DFT results

With r²SCAN, we obtain for Mn3FePd12 (P4/mmm, tetragonal) a magnetization M of 1.20 μB per atom. Calculations on HfPt5As (P4/mmm, tetragonal) with r²SCAN yield a 4p orbital population per As atom (occupied states) of 3.5 and an arsenic 4p band centre (filled states only, Fermi level at zero) of -5.89 eV.